Computed values

formula  space group  functional  remark  bulk over shear modulus  longitudinal sound speed [km/s]  transverse sound speed [km/s]  mean sound speed [km/s]  Debye temperature [K]  minimum lattice thermal conductivity [W/(m K)]
Cu2BaF8  C2, #5  DFT-r2SCAN  -  1.88  3.55  1.98  2.20  266  0.69
LaYFe2Ge4  Pm  DFT-r2SCAN  metallic, and in good metals electrons carry most of the heat  2.01  4.64  2.54  2.83  315  0.75
AgBi6O4(AsO4)4  P-1  DFT-r2SCAN  -  1.89  3.73  2.08  2.32  283  0.74
AlCd2AgTe4  I-42m, #121  r2SCAN+rVV10  -  3.05  3.44  1.64  1.85  172  0.37
Mn4MgCu3O12  Im-3, #204  r2SCAN+U  -  1.82  8.29  4.67  5.19  738  2.2
PdSbO4  I41md, #109  DFT-r2SCAN  metallic, and in good metals electrons carry most of the heat  2.93  6.37  3.09  3.47  457  1.4
AgPO4  C2/c, #15  DFT-r2SCAN  -  1.55  3.85  2.27  2.51  312  0.81
La5As4Se  Immm, #71  r2SCAN+rVV10  metallic, and in good metals electrons carry most of the heat  1.66  4.64  2.68  2.98  288  0.59
ordered Hf0.5Zr1.5Sn  P-4m2, #115  DFT-r2SCAN  metallic, and in good metals electrons carry most of the heat  2.84  4.35  2.13  2.39  251  0.59
MgAu2Bi  P4/mmm  DFT-r2SCAN  metallic, and in good metals electrons carry most of the heat  4.55  2.94  1.21  1.37  149  0.39
Na2Hf(OH)6  R-3  r2SCAN+rVV10  -  1.49  4.30  2.55  2.83  399  1.2
Pt3RhNb12  Pmmm, #47  DFT-r2SCAN  metallic, and in good metals electrons carry most of the heat  2.42  5.54  2.86  3.20  369  0.94